DFT results

copper-containing Σ = 3 (112)[1-10] symmetrical tilt boundary in face-centred cubic Rh, substitutional at Rh site, 1.41 solute atoms/nm²; PBEsol + Landauer transport (remark: the same calculation in r2SCAN missed its lab check on pure metals' clean boundaries; may not be converged); specific resistance added to the clean boundary's: 0.028 fΩ m²; specific resistance: 0.413 fΩ m²; mean electron reflection probability: 48.7 %; Landauer conductance per area: 1.178 ×10¹⁵ S/m²
P-decorated Σ7(321)/[-111] STGB in fcc-Ir, substitutional at Ir site, 3.62 solute atoms/nm²; PBEsol+SOC + Landauer transport (remark: the same calculation in r2SCAN missed its lab check on pure metals' clean boundaries; the solute changed the boundary's structure; may not be converged); specific resistance added to the clean boundary's: 0.056 fΩ m²; specific resistance: 0.799 fΩ m²; mean electron reflection probability: 60.4 %; Landauer conductance per area: 0.7559 ×10¹⁵ S/m²
S at the (310)[001] Σ5 STGB of bcc W, solute in interstitial positions, 3.15 per nm² of boundary area; PBEsol + Landauer transport (remark: the same calculation in r2SCAN missed its lab check on pure metals' clean boundaries; the solute changed the boundary's structure; the functionals differ widely on the added resistance; may not be converged); specific resistance added to the clean boundary's: 0.18 fΩ m²; specific resistance: 1.21 fΩ m²; mean electron reflection probability: 53.5 %; Landauer conductance per area: 0.4425 ×10¹⁵ S/m²
symmetric Σ5 [001] tilt grain boundary on the (210) plane of CsCl-type NiAl containing Ti in place of Ni, solute coverage 2.73 atoms/nm²; PBEsol + Landauer transport (remark: the same calculation in r2SCAN missed its lab check on pure metals' clean boundaries; may not be converged); specific resistance added to the clean boundary's: 0.587 fΩ m²; specific resistance: 1.37 fΩ m²; mean electron reflection probability: 58.3 %; Landauer conductance per area: 0.4259 ×10¹⁵ S/m²